With DFT-r2SCAN, we obtain for a Zn atom (neighbours O at 1.92, 1.96 and 2.01 Å; H at 1.74 Å; nearest metal In at 3.09 Å; 1.74 Å from the defect) at an O vacancy holding one H (charge +1; as H on metal; the missing O was bonded to 3 In and 1 Zn; nearest metals Zn at 1.9 Å, In at 2.0 Å, In at 2.4 Å, In at 2.4 Å and Ga at 3.5 Å) in InGaZnO4 in the amorphous state (remark: such values missed their lab check; a learned potential made the glass; the sign means little, as η is near 1) a ⁶⁷Zn quadrupole coupling C_Q (eQV_zz/h) of 20.7 MHz and a η (EFG) of 0.86.
Calculations on an In atom (neighbours O at 2.07, 2.10, 2.13, 2.19 and 2.27 Å; nearest metal Zn at 2.98 Å; 4.03 Å from the defect) at an O vacancy (charge +1; the missing O was bonded to 2 In and 2 Zn; nearest metals Zn at 1.8 Å, In at 2.1 Å, Zn at 2.2 Å, In at 2.9 Å and Zn at 3.0 Å) in amorphous In-Zn-O with In:Zn = 1:3 with LAK on r2SCAN geometries (remark: a learned potential made the glass; it may ionize in a larger cell; this form is never the stable one in HSE06) yield a local s spin magnetization inside the PAW sphere of 0.001 electrons, an atomic p spin population (PAW sphere) of 0.001 electrons and a local d spin magnetization in the PAW sphere of 0.000 electrons.
Calculations on P-substituted W(100) (one host atom replaced in the top layer) with rev-vdW-DF2 (remark: metastable, as the impurity lies lower away from the site) yield a Δz of P from the topmost clean-surface atoms (positive outward) of -0.28 Å, a P off-centering distance of 0.36 Å, a minimum P–W interatomic distance of 2.53 Å, a q_Bader(P) of -0.84 e and a largest host-lattice atomic displacement u_max of 0.32 Å.
Calculations on fluorine at an interstitial site (F_i) in Al3Sc (scandium trialuminide) [Pm-3m] (most stable site, F taken from HF with release of H2) with PBEsol on rescaled r2SCAN geometries (remark: not checked against measurements) yield an energy of solution ΔE_sol (ZPE not included) of 0.90 eV and a heat of solution with the ZPE correction calculated in r2SCAN of 0.84 eV.
Calculations on Al on Ga's site next to interstitial O in beta-Ga2O3 [C2/m] (charge +1, spin 1/2, on the Ga site with 6 O at a mean 2.00 Å, about C1 symmetry, nucleus: Ga with 4 O at 1.79 to 2.06 Å, 2.41 Å from the atom with the most spin) with r2SCAN on HSE06 geometries yield a nuclear quadrupole coupling constant (NQCC) of gallium-69 of 74.8 MHz and a spin density integrated over the atom's Voronoi cell of -0.002 electrons.
Calculations on the reaction SiH4(g) → SiH3* + H* (dissociative adsorption; SiH3 goes to the Ga adatom and H to the N rest atom) at an adatom and the nearest rest atom (bare Ga and bare N) on clean GaN(000-1)-(2×2) surface with Ga adatoms (1.05 nm² cell) with rev-vdW-DF2//r2SCAN+rVV10 (remark: r2SCAN+rVV10 missed its lab check on barriers; a lower path may exist) yield a forward reaction barrier from the adsorbed state of 0.16 eV, an E_TS relative to separated reactants of -0.15 eV, a reverse activation barrier E_a(rev) of 2.65 eV and an energetic span δE, max(E_j − E_i) with state j after state i of 0.16 eV.
Calculations on the gas-phase dissociative electron attachment e⁻ + Ru(EtCp)Et → Ru(EtCp)⁻ + C2H5 with r2SCAN-D4//ωB97X-D3(BJ) (remark: not checked against measurements; a ground state's spin is unsure) yield a 0 K thermochemical threshold energy of 2.45 eV.
With DFT-PBEsol, we obtain for Sr-substituted rocksalt MgO (2 Sr_Mg per 16-f.u. cell) (one quasi-random cell, stress-free, space group Fmmm, pseudocubic axes a ≤ b ≤ c) (remark: not checked against measurements) a cell parameter a of 4.359 Å, a b-axis length of 4.359 Å, a c-axis length of 4.363 Å, a V per formula unit of 20.72 Å³ and a maximum deviation of the cell angles from 90° of 0.5 deg.
Calculations on an O atom (bonded to 1 Ga and 2 Zn; 2.84 Å from the defect) at an O vacancy (charge +2; the missing O was bonded to 1 In, 1 Ga and 2 Zn; nearest metals Zn at 2.1 Å, Zn at 2.2 Å, In at 2.4 Å, Ga at 2.5 Å and In at 3.0 Å) in non-crystalline In–Ga–Zn oxide with [In]:[Ga]:[Zn] = 2:1:3 with HSE06 on r2SCAN geometries (remark: such values missed their lab check; a learned potential made the glass) yield a ¹⁷O quadrupole coupling constant (C_Q) of -3.03 MHz.
Calculations on an interface-adjacent O vacancy in the SiO2/4H-SiC(1-100) heterostructure (4.6 Å into the amorphous SiO2 from interface 2, at a site bonded to 2 Si) with DFT-r2SCAN (remark: one site in one model; not converged with the cell's size; the same calculation in HSE06 missed its lab check) yield an effective U for charge state +1 of 0.57 eV.
Calculations on an O atom (bonded to 3 In and 1 Ga at 1.91 to 2.21 Å) in non-crystalline In–Ga–Zn oxide with [In]:[Ga]:[Zn] = 4:1:1 (defect-free, quenched sample 1) with r2SCAN with semicore states (remark: such values missed their lab check; a learned potential made the glass) yield a ¹⁷O quadrupole coupling constant (C_Q) of 1.66 MHz.
Calculations on an intermediate in the gas-phase ligand metathesis ReCl5 + AlH3 → ReHCl4 + AlH2Cl (triplet, with both the old and the new bonds, off the path) with r2SCAN-D4//ωB97X-D3(BJ) (remark: not checked against measurements; strong spin-orbit coupling is left out) yield a relative enthalpy at 298 K (vs. separated reactants) of -157.1 kJ mol⁻¹.
With DFT-HSE06, we obtain for an intact O2 molecule in the interstitial space of amorphous In–Ga–Zn oxide (In/Ga/Zn = 5/1/6) (at a site beside a void where it rests at charge 0 as a triplet O2 molecule, with O bonded to no metal, and O bonded to In at 2.60 Å) (remark: a learned potential made the glass; not checked against measurements, and a related check on crystals missed; one site in one model) an effective U parameter (correlation energy) of 0.47 eV.
Calculations on the initial uptake of dichlorobis(cyclopentadienyl)hafnium after the inhibitor (dimethylamino)trimethylsilane (100 Pa; a layer with a one-molecule gap in each cell wherever it stays) on bare W(110) versus amorphous Si3N4 with 4.3 NH2 and 4.3 NH per nm² (precursor at 10 Pa) with transition-state theory on r2SCAN+rVV10 (no better than guessing on published processes) (remark: this method missed its lab check on sticking probabilities; first steps on ideal surfaces, not a film's selectivity; one patch of a glass that a learned potential made; the reference surface relaxed to a lower form; the slab has a lower form; this approach missed its lab check on selectivity; uptake on W(110) may be too high) yield a log10[uptake rate on W(110) / uptake rate on Si3N4] at 150 °C of 8.2 and a log10[uptake rate on W(110) / uptake rate on Si3N4] at 250 °C of 7.2.
With r2SCAN-D4//ωB97X-D3(BJ), we obtain for the gas-phase dissociative ionization e⁻ + AlMe(iBu) → AlMe + iBu⁺ (rearranged) + 2 e⁻ (remark: not checked against measurements) a 0 K thermochemical threshold energy of 8.29 eV.
Calculations on S on N's site in beta-Si3N4 [P63/m] (charge -2, spin 1/2, on the N site with 3 Si at a mean 1.74 Å, about C1 symmetry, nucleus: N with 3 Si at 1.71 to 1.80 Å, 1.8 Å from the atom with the most spin) with DD-PBE0 on HSE06 geometries (remark: this charge is never the stable one) yield a ¹⁴N Fermi contact hyperfine constant of 44.5 MHz, an axial part b of the ¹⁴N hyperfine interaction (A∥ = a_iso + 2b) of 3.04 MHz, a ¹⁴N NQCC of -2.38 MHz and a spin density integrated over the atom's Voronoi cell of 0.076 electrons.
With r2SCAN+rVV10, we obtain for a free-standing (010) film of 8 cation layers cut from non-polar orthorhombic (Pbcn) HfO2 (indexed on a 4.9 × 5.7 × 5.2 Å cell, bare) (remark: not checked against measurements; the k-mesh can miss a band edge) a depth of the bulk conduction band minimum below the mean vacuum level of the two faces of 2.43 eV.
Calculations on the reactant complex of the gas-phase ligand exchange InCl3 + SiH2Cl2 → InHCl2 + SiHCl3 (singlet) with ωB97X-D3(BJ) yield an entropy with respect to the infinitely separated reactants (298 K, 1 bar) of -143.9 J/(mol K), an In–Cl distance for the extra bond between the two reactants of 2.69 Å, a Mayer bond order of the additional In–Cl bond between the two reactants of 0.29 and a total Hirshfeld charge of the reactant 1 fragment of -0.20 e.
With r2SCAN-D4//PBE0-D3(BJ), we obtain for the gas-phase reaction AlH2(NHMe) → AlH3 + HN=CH2 (remark: not checked against measurements; the saddle lies below the separated products) an enthalpy of activation at 298 K (one step) of 146.7 kJ mol⁻¹.
Calculations on vacancy-compensated, anion-doped Pca2₁ ZrO2 with N on 3.12% of anion sites and 1.56% of O sites empty ((001) film at 0% biaxial strain, Zr32O61N2 cell, single domain, axis 1 the long one and 3 along the polarization as counted from fluorite) with DFT-PBEsol (remark: not checked against measurements) yield a piezoelectric tensor element e33 of -1.19 C m⁻², a piezoelectric tensor element e31 of -1.24 C m⁻², a piezoelectric tensor element e32 of -1.56 C m⁻², a piezoelectric tensor element e15 of -0.19 C m⁻² and a piezoelectric tensor element e24 of 0.74 C m⁻².
Calculations on the reaction Cl* + H* → HCl(g) (recombinative desorption) at two neighbouring top atoms (Ge-Cl and Ge-H) on otherwise hydrogen-covered silicon (111) surface (1.15 nm² cell) with transition-state theory on RPBE//r2SCAN+rVV10 (remark: r2SCAN+rVV10 missed its lab check on barriers; a state with two lone dangling bonds may have a lower, spin-polarized form; the products lie above the transition state; the saddle may be that of another motion) yield a log k (base 10, s⁻¹), 400 °C of 0.1, a log k (base 10, s⁻¹), 600 °C of 3.4, a log k (base 10, s⁻¹), 800 °C of 5.5 and a log k (base 10, s⁻¹), 1000 °C of 6.9.
Calculations on gas-phase RuO2Cl2 fragmenting into RuOCl2 and atomic oxygen with ωB97M-V//ωB97X-D3(BJ) (remark: not checked against measurements; unsure, as CCSD(T) disagrees; a ground state's spin is unsure) yield an energy required to break the bond at T = 0 K of 3.38 eV.
With r2SCAN+rVV10, we obtain for MeOH adsorbed on bare Si(100), with buckled dimers (p(2×2)) (coverage 0.85 per nm², intact) a surface deformation energy of 0.15 eV, a distortion energy of the adsorbate, E_dist,ads of 0.06 eV, an interaction energy (E_int) of the distorted fragments, adsorbate and surface of -1.42 eV, a dispersion component of the adsorption energy from the nonlocal correlation functional of -0.19 eV, a change in vibrational zero-point energy (ZPE) due to adsorption of 0.06 eV and a maximum harmonic frequency of the adsorbate of 3661 cm⁻¹.
With r2SCAN-D4//PBE0-D3(BJ), we obtain for the gas-phase reaction GeMe3(nPr) → GeHMe3 + propene (remark: not checked against measurements) an enthalpy of activation at 298 K (one step) of 353.4 kJ mol⁻¹.